{"formula": "acetylacetone (enol) adsorbed on Si0.5Ge0.5(100)-(2×1), with one Cl on each dimer atom", "case": "molecular adsorption, coverage 0.82 nm⁻²", "xc": "r2SCAN+rVV10", "remark": "one random arrangement of the alloy", "energy cost of deforming the surface to its adsorbed geometry [eV]": 0.00, "adsorbate strain energy (distortion/interaction analysis) [eV]": 0.01, "interaction energy of the deformed adsorbate and surface [eV]": -0.40, "ΔE_c,nl on adsorption (nonlocal dispersion term) [eV]": -0.25}
{"formula": "boron–scandium neutral-atom pair in isolation", "case": "pair energy minus the sum of the isolated-atom energies, lowest state found", "xc": "scalar-relativistic Hartree-Fock", "remark": "not checked against measurements", "E_int at R = 0.8 Å [eV]": 63.87, "E_int at R = 0.9 Å [eV]": 38.13, "E_int at R = 1 Å [eV]": 23.51, "E_int at R = 1.1 Å [eV]": 15.28, "E_int at R = 1.2 Å [eV]": 10.60, "E_int at R = 1.3 Å [eV]": 7.774}